Calculated properties

hexagonal tungsten carbide (WC) [P-6m2], interstitial Ar atom (Ar_i), lowest-energy site, Ar kicks out C and occupies its site, Ar coordinated by 6 W and 9 C, host C displaced off-lattice by r2SCAN meta-GGA => shortest Ar-W distance 2.36 Å, shortest Ar-C distance 2.81 Å, distance of Ar from the nearest ideal C site (a vacated one) 0.07 Å